Calculated properties

VFeRh₄Zn₂ [#123]; r2SCAN + spin-orbit coupling; orbital magnetic moment of vanadium with spins along c 0.019 μB; orbital magnetic moment of iron with spins along c 0.059 μB; orbital magnetic moment of rhodium with spins along c 0.016 μB; orbital moment per V atom (M ∥ a) 0.018 μB; orbital moment per Fe atom (M ∥ a) 0.061 μB; orbital moment per Rh atom (M ∥ a) 0.017 μB
NbVMnNi₉ [#160]; r2SCAN + spin-orbit coupling; orbital magnetic moment of manganese with spins along c 0.015 μB; orbital moment per Mn atom (M ∥ a) 0.014 μB
SrZrNi₁₀ [#47]; r2SCAN + spin-orbit coupling; orbital magnetic moment of zirconium with spins along c -0.007 μB
NaCrSnS₄ [#6]; r2SCAN + spin-orbit coupling; chromium orbital moment m_orb for the [1 0 −0.30] spin direction -0.018 μB; orbital moment μ_L of Cr for b-axis magnetisation -0.017 μB
TiFeCo₆ [#123]; r2SCAN + spin-orbit coupling; orbital magnetic moment of titanium with spins along c -0.018 μB; orbital magnetic moment of iron with spins along c 0.053 μB; orbital moment per Ti atom (M ∥ a) -0.018 μB; orbital moment per Fe atom (M ∥ a) 0.053 μB
TaFeGa [P-62m]; r2SCAN + spin-orbit coupling; orbital magnetic moment of gallium with spins along c -0.002 μB; Ga orbital moment for magnetization along [1 1̄ 0] -0.002 μB
Fe₂VGa [#225]; r2SCAN + spin-orbit coupling; orbital magnetic moment of iron with spins along c 0.046 μB; orbital moment per Fe atom (M ∥ a) 0.044 μB
HfFeB₃ [#63]; r2SCAN + spin-orbit coupling; iron orbital moment m_orb for the [1 −0.09 0] spin direction 0.083 μB
CaCoAs₂ [#129]; r2SCAN + spin-orbit coupling; orbital magnetic moment of cobalt with spins along c 0.046 μB
Mn4Al13Si4 [F-43m]; r2SCAN + spin-orbit coupling; Mn orbital moment for magnetization along [1 1 1̄] 0.009 μB; Mn orbital moment for magnetization along [1 1̄ 0] 0.009 μB
CrSn₂ [#70]; r2SCAN + spin-orbit coupling; chromium orbital moment m_orb for the [0 1 −0.95] spin direction -0.012 μB; orbital moment per Cr atom (M ∥ a) -0.013 μB
TiRhIr₂Al₄ [#166]; r2SCAN + spin-orbit coupling; titanium orbital moment m_orb for the [0.50 1 −0.21] spin direction 0.017 μB; iridium orbital moment m_orb for the [0.50 1 −0.21] spin direction -0.006 μB; titanium orbital moment m_orb for the [0.50 1 0.15] spin direction 0.023 μB; iridium orbital moment m_orb for the [0.50 1 0.15] spin direction -0.002 μB
CaMg₂MnS₄ [#139]; r2SCAN + spin-orbit coupling; orbital magnetic moment of manganese with spins along c 0.006 μB; Mn orbital moment for magnetization along [110] 0.005 μB
Ta₂FeB₂ [#65]; r2SCAN + spin-orbit coupling; iron orbital moment m_orb for the [1 −0.29 0] spin direction 0.105 μB; Fe orbital moment for magnetization along [410] 0.103 μB
MoMnRh₂ [#139]; r2SCAN + spin-orbit coupling; orbital magnetic moment of molybdenum with spins along c -0.004 μB; orbital magnetic moment of manganese with spins along c 0.019 μB; orbital moment per Mo atom (M ∥ a) -0.002 μB; orbital moment per Mn atom (M ∥ a) 0.014 μB
NaLaEuF₆ [#143]; r2SCAN + spin-orbit coupling; orbital magnetic moment of europium with spins along c -0.027 μB; orbital moment per Eu atom (M ∥ a) -0.032 μB
CaMnOS [#36]; r2SCAN + spin-orbit coupling; orbital magnetic moment of manganese with spins along c 0.004 μB; manganese orbital moment m_orb for the [1 −0.05 0] spin direction 0.002 μB
Nb₂FeAu [#123]; r2SCAN + spin-orbit coupling; orbital magnetic moment of iron with spins along c 0.048 μB; orbital moment per Fe atom (M ∥ a) 0.034 μB
Co2GaGe [P4/mmm]; r2SCAN + spin-orbit coupling; orbital magnetic moment of germanium with spins along c -0.003 μB; orbital moment per Ge atom (M ∥ a) -0.002 μB
LiBaFeF₆ [#149]; r2SCAN + spin-orbit coupling; orbital magnetic moment of iron with spins along c 0.011 μB; Fe orbital moment for magnetization along [1 1̄ 0] 0.011 μB
Sc₂ZrFe [#44]; r2SCAN + spin-orbit coupling; orbital magnetic moment of zirconium with spins along c -0.010 μB; orbital magnetic moment of iron with spins along c 0.042 μB; orbital moment per Fe atom (M ∥ a) 0.033 μB
NbCoIr₂ [#38]; r2SCAN + spin-orbit coupling; cobalt orbital moment m_orb for the [0 −0.15 1] spin direction 0.055 μB
Ti₂MoMn [#123]; r2SCAN + spin-orbit coupling; orbital magnetic moment of titanium with spins along c -0.014 μB; orbital magnetic moment of manganese with spins along c 0.010 μB; orbital moment per Ti atom (M ∥ a) -0.013 μB; orbital moment per Mn atom (M ∥ a) 0.006 μB
La₂CoNi₃As₄ [#115]; r2SCAN + spin-orbit coupling; orbital magnetic moment of lanthanum with spins along c -0.005 μB; orbital moment per La atom (M ∥ a) -0.006 μB